Compound & Symmetry & Case & Method & Remark & Result \\
\hline
wurtzite AlN & - & carbon at an interstitial site, charge +3, spin 1/2, about C3v symmetry, nucleus: N with 1 C at 1.47 Å and 3 Al at 1.94 to 2.01 Å, 1.47 Å from the atom with the most spin, mean of 3 alike & r2SCAN on HSE06 geometries & this charge is never the stable one; a lower, rearranged state exists; in a test radical the isotropic part was over 25% off the all-electron value & isotropic ¹⁴N hfcc 12.5 MHz; ¹⁴N anisotropic hyperfine constant b (A∥ = a + 2b) 4.95 MHz \\
sinoite (Si$_{2}$N$_{2}$O) & - & hydrogen at an interstitial site neighboring a nitrogen-on-oxygen antisite defect, charge -1, spin 1/2, about Cs symmetry, nucleus: N with 3 Si at 1.70 to 1.77 Å, 1.77 Å from the atom with the most spin, mean of 2 alike & PBEsol on HSE06 geometries & this charge is never the stable one & isotropic ¹⁴N hfcc 23.0 MHz; ¹⁴N anisotropic hyperfine constant b (A∥ = a + 2b) 1.05 MHz; C$_{Q}$(¹⁴N) -2.13 MHz; ∫(ρ↑ − ρ↓) dV over the atom's Voronoi cell 0.048 electrons \\
beta-Si3N4 & P63/m & C on N's site next to C on Si's site, charge 0, spin 1/2, on the N site with 3 Si at a mean 1.73 Å, about Cs symmetry, nucleus: N with 3 Si at 1.73 to 1.74 Å, 2.85 Å from the atom with the most spin, mean of 2 alike & DD-PBE0 on HSE06 geometries & - & isotropic ¹⁴N hfcc 5.94 MHz; ¹⁴N anisotropic hyperfine constant b (A∥ = a + 2b) 2.95 MHz; C$_{Q}$(¹⁴N) -2.00 MHz; ∫(ρ↑ − ρ↓) dV over the atom's Voronoi cell 0.052 electrons \\
wurtzite GaN & #186 & nitrogen-site vacancy neighboring iron substituting for gallium, charge +2, spin 2, about Cs symmetry, nucleus: N with 3 Ga at 1.92 to 1.96 Å and 1 Fe at 1.93 Å, 1.93 Å from the atom with the most spin & r2SCAN on HSE06 geometries & in a test radical the isotropic part was over 25% off the all-electron value & isotropic ¹⁴N hfcc 5.09 MHz; ¹⁴N anisotropic hyperfine constant b (A∥ = a + 2b) 0.83 MHz \\